Simulation summary

Crystal & Space group & Theory & Magnitude of the Ba quadrupole coupling constant [MHz] & Highest nuclear quadrupole resonance frequency of barium [MHz] & Protactinium electric field gradient (V_zz) [×10²¹ V/m²] & EFG asymmetry parameter η at the Pa site \\
\hline
Ba2KPaS5 & Immm & r2SCAN+rVV10 & 40.3 & 20.8 & -14.8 & 0.40 \\